DFT results

pristine (111) facet of Cu, ordered monolayer of the carboxylic acid C12H25NO2 (R-COOH → RCOO* + ½ H2, R = 11-aminoundecyl), 5.21 molecules per nm², 2 per cell by rev-vdW-DF2 => number of gauche bonds in the tails 0 per cell, mean number of bonds to the surface 2 per molecule, mean bond length from the molecule's O to the surface's Cu 2.00 Å
pristine (0001) facet of Ru, ordered monolayer of the amine C4H11N (R-NH2 → RNH2*, R = butyl), 3.97 molecules per nm², 1 per cell by rev-vdW-DF2 => number of gauche bonds in the tails 0 per cell, mean number of bonds to the surface 1 per molecule, bond length from the molecule's N to the surface's Ru 2.24 Å
clean (101) facet of anatase-phase TiO2, ordered monolayer of the phosphonic acid C4H11O3P (R-PO(OH)2 → RPO3H* + H*, R = butyl, H* on a surface anion), 3.45 molecules per nm², 2 per cell by rev-vdW-DF2 => number of gauche bonds in the tails 0 per cell, mean number of bonds to the surface 1.5 per molecule, mean bond length from the molecule's O to the surface's Ti 2.01 Å
pristine (0001) facet of Co, ordered monolayer of the amine C18H39N (R-NH2 → RNH2*, R = octadecyl), 3.81 molecules per nm², 1 per cell by rev-vdW-DF2 => number of gauche bonds in the tails 0 per cell, mean number of bonds to the surface 1 per molecule, bond length from the molecule's N to the surface's Co 2.12 Å
hydroxylated α-Al2O3(0001) slab with 15.3 bridging OH per nm² of surface, ordered monolayer of the aminosilane C8H21NSi (O-H* + R-SiMe2(NMe2) → O-SiMe2R* + HNMe2, R = butyl), 3.41 molecules per nm², 2 per cell by rev-vdW-DF2 => number of gauche bonds in the tails 0 per cell, mean number of bonds to the surface 1 per molecule, mean bond length from the molecule's Si to the surface's O 1.67 Å
pristine (110) facet of W, ordered monolayer of the amine C10H6F17N (R-NH2 → RNH2*, R = 1H,1H,2H,2H-perfluorodecyl), 2.83 molecules per nm², 1 per cell by rev-vdW-DF2 => number of gauche bonds in the tails 0 per cell, mean number of bonds to the surface 1 per molecule, bond length from the molecule's N to the surface's W 2.30 Å
bare monoclinic HfO2(001) substrate, ordered monolayer of the thiol C18H38S (R-SH → RS* + H*, R = octadecyl, H* on a surface anion), 3.79 molecules per nm², 1 per cell by rev-vdW-DF2 => number of gauche bonds in the tails 0 per cell, mean number of bonds to the surface 2 per molecule, mean bond length from the molecule's S to the surface's Hf 2.79 Å
bare Cu2O(111), ordered monolayer of the carboxylic acid C11H5F17O2 (R-COOH → RCOO* + H*, R = 1H,1H,2H,2H-perfluorodecyl, H* on a surface anion), 2.15 molecules per nm², 2 per cell by rev-vdW-DF2 (remark: a non-stoichiometric surface may be more stable; protons moved, so the layer isn't quite the equation's product; includes a rearrangement of the surface) => number of gauche bonds in the tails 0 per cell, mean number of bonds to the surface 1 per molecule, mean bond length from the molecule's O to the surface's Cu 1.87 Å
α-quartz SiO2(0001) slab with a geminal hydroxyl coverage of 9.7 OH/nm², ordered monolayer of the aminosilane C22H49NSi (O-H* + R-SiMe2(NMe2) → O-SiMe2R* + HNMe2, R = octadecyl), 3.25 molecules per nm², 2 per cell by rev-vdW-DF2 => number of gauche bonds in the tails 0 per cell, mean number of bonds to the surface 1 per molecule, mean bond length from the molecule's Si to the surface's O 1.69 Å
bare Mo(110), ordered monolayer of the amine C18H39N (R-NH2 → RNH2*, R = octadecyl), 4.77 molecules per nm², 1 per cell by rev-vdW-DF2 => number of gauche bonds in the tails 0 per cell, mean number of bonds to the surface 1 per molecule, bond length from the molecule's N to the surface's Mo 2.33 Å
clean TiN(100) surface, ordered monolayer of the carboxylic acid C5H10O2 (R-COOH → RCOO* + ½ H2, R = butyl), 4.48 molecules per nm², 2 per cell by rev-vdW-DF2 => number of gauche bonds in the tails 0 per cell, mean number of bonds to the surface 2 per molecule, mean bond length from the molecule's O to the surface's Ti 2.07 Å